First-principles data

Q: What does HSE06-D3(BJ)//r²SCAN+rVV10 give for the reaction Ru(acac)2(CO)2 → Ru(acac)2(CO)* + CO (Ru(acac)2(CO)2 = bis(acetylacetonato)dicarbonylruthenium) on methylated amorphous SiO2 (a model of SiOCH), with 2.8 Si-CH3 and 1.4 OH per nm² (1.45 nm² cell) (remark: r2SCAN+rVV10 missed its lab check on barriers; one patch of a glass that a learned potential made; the slab may have a lower form)?
A: The energy barrier with respect to the adsorbed state is 1.69 eV and the apparent activation energy relative to the separated reactants is 0.51 eV.

Task: estimate the HSE06-D3(BJ)//r²SCAN+rVV10 with a CCSD(T) cluster correction result for the etch step (*N)3Si(NH2) + HF(g) → (*N)3SiF + NH3(g) (HF replacing NH2) on β-Si3N4(10-10) with 4.5 NH2 and 4.5 NH per nm² (1.32 nm² cell) (remark: r2SCAN+rVV10 missed its lab check on barriers; a higher saddle may lie on the way; the saddle covers only a later part of the step).
Answer: reaction barrier measured from the adsorbed initial state 1.08 eV and E_TS (relative to separated reactants) 0.39 eV

Q: What does HSE06-D3(BJ)//r²SCAN+rVV10 give for the reaction SiCl4(g) → SiCl3* + Cl* (dissociative adsorption; SiCl3 goes to the Ge atom and Cl to the Si atom) at neighbouring atoms of two dimers in one row (bare Si and bare Ge) on otherwise H-covered Si(001)-2×1 (2.36 nm² cell) (remark: r2SCAN+rVV10 missed its lab check on barriers)?
A: The activation energy with respect to the adsorbed reactant is 0.35 eV, the TS energy vs. separated reactants is -0.14 eV, the reverse barrier height E_b,rev is 2.60 eV and the overall activation energy, largest rise from any state to a later one is 0.35 eV.

Task: estimate the rev-vdW-DF2//r²SCAN+rVV10 result for the etch step (*Si)SiF3 + HCl(g) → *SiH + SiClF3(g) (HCl breaking the last Si-Si back bond) on Si(111), with one H on each top Si atom (1.15 nm² cell) (remark: r2SCAN+rVV10 missed its lab check on barriers).
Answer: reaction barrier measured from the adsorbed initial state 1.57 eV, E_TS (relative to separated reactants) 1.39 eV, ΔE‡_rev (adsorbed products → TS) 2.12 eV and overall reaction barrier, taken as the greatest climb from any state to a later one on the energy profile including desorption 1.57 eV

Q: What does r²SCAN+rVV10 give for the ligand transfer O* + NbCl5 → O-NbCl4* + Cl*, which hands Cl to a top Hf atom (originally bonded to 6 O) on m-HfO2(-111), clean surface (lateral cell area of 1.31 nm²) (remark: not checked against measurements; a higher saddle may lie on the way)?
A: The reaction barrier with respect to the adsorbed reactant is 0.39 eV, the E_TS relative to the separated reactants is -3.03 eV and the transition-state energy relative to the final state, E_TS − E_FS is 0.65 eV.

Task: estimate the RPBE//r²SCAN+rVV10 result for the ligand transfer F* + Si(CH3)3(NMe2) → NMe2* + SiF(CH3)3, which hands NMe2 to a top Al atom (originally bonded to 3 O and 3 F) on (0001) surface of fluorinated α-Al2O3, 15.3 F atoms/nm² (lateral cell area of 1.37 nm²) (remark: r2SCAN+rVV10 missed its lab check on barriers; a higher saddle may lie on the way; a surface atom is also pulled from its site).
Answer: reaction barrier with respect to the adsorbed reactant 1.96 eV, E_TS relative to the separated reactants 2.28 eV and barrier for the reverse step, starting from the adsorbed products 0.58 eV

Task: estimate the r²SCAN+rVV10 result for the reaction Hf(NEtMe)4 → Hf(NEtMe)3* + NEtMe* (Hf(NEtMe)4 = tetrakis(ethylmethylamido)hafnium) on Mo(110) (clean surface) (lateral cell area: 1.12 nm²) (remark: this method missed its lab check on barriers; an unconfirmed saddle; crowded by its periodic images).
Answer: energy barrier with respect to the adsorbed state 0.58 eV and apparent activation energy relative to the separated reactants -3.05 eV